Calculated properties

## monoclinic InAs2Se6 [C2/c, #15]
r2SCAN+rVV10 results
elastic tensor component C44: 4.4 GPa
elastic tensor component C55: 11.0 GPa
elastic tensor component C66: 16.1 GPa
elastic tensor component C15: 14.4 GPa
elastic tensor component C25: 5.5 GPa
elastic tensor component C35: 6.9 GPa

## clinohedrite (CaZnSiO4·H2O)
DFT-r2SCAN results
elastic tensor component C46: -2.2 GPa

## monoclinic Sr2Ge3O8 [P21/c, #14]
DFT-r2SCAN results
elastic tensor component C11: 94.6 GPa
elastic tensor component C12: 32.4 GPa
elastic tensor component C13: 51.0 GPa
elastic tensor component C22: 61.6 GPa
elastic tensor component C23: 50.0 GPa
elastic tensor component C33: 132 GPa

## triclinic MnMo2O8 [P-1, #2]
r2SCAN+U+rVV10 results
elastic tensor component C45: -4.4 GPa
elastic tensor component C46: 8.9 GPa
elastic tensor component C56: -1.6 GPa

## Sr11Mg2Si10 [C2/m]
DFT-r2SCAN results
elastic tensor component C46: 3.2 GPa

## tetragonal CsNi(CN)2Cl [I4/mmm, #139]
DFT-r2SCAN results
elastic tensor component C11: 98.5 GPa
elastic tensor component C12: 71.8 GPa
elastic tensor component C13: 9.4 GPa
elastic tensor component C33: 30.1 GPa
elastic tensor component C44: 6.1 GPa
elastic tensor component C66: 49.0 GPa

## orthorhombic PtGa2Al6 [Immm, #71]
DFT-r2SCAN results
elastic tensor component C11: 166 GPa
elastic tensor component C12: 82.4 GPa
elastic tensor component C13: 45.1 GPa
elastic tensor component C22: 123 GPa
elastic tensor component C23: 62.3 GPa
elastic tensor component C33: 162 GPa

## AgAu6Ga [Amm2]
DFT-r2SCAN results
elastic tensor component C44: 20.5 GPa
elastic tensor component C55: 6.6 GPa
elastic tensor component C66: 13.0 GPa

## tetragonal TaMnPt2 [I4/mmm, #139]
DFT-r2SCAN results
elastic tensor component C11: 302 GPa
elastic tensor component C12: 187 GPa
elastic tensor component C13: 167 GPa
elastic tensor component C33: 398 GPa
elastic tensor component C44: 137 GPa
elastic tensor component C66: 151 GPa

## orthorhombic ZrSn2Se4 [Pbam, #55]
r2SCAN+rVV10 results
elastic tensor component C44: 17.8 GPa
elastic tensor component C55: 6.9 GPa
elastic tensor component C66: 19.9 GPa

## tetragonal CuCdF4 [I4/mcm, #140]
DFT-r2SCAN results
elastic tensor component C11: 144 GPa
elastic tensor component C12: 76.9 GPa
elastic tensor component C13: 78.2 GPa
elastic tensor component C33: 192 GPa
elastic tensor component C44: 31.3 GPa
elastic tensor component C66: 42.0 GPa

## monoclinic Na3InS3 [C2/c, #15]
r2SCAN+rVV10 results
elastic tensor component C46: 1.8 GPa